Task: estimate the HSE06-D3(BJ)//r2SCAN+rVV10 result for the reaction P2(g) → P2* (adsorption of a growth species) on pristine InP(110) (1.47 nm² cell) (remark: not checked against measurements).
Answer: adsorption energy (negative if bound) -1.33 eV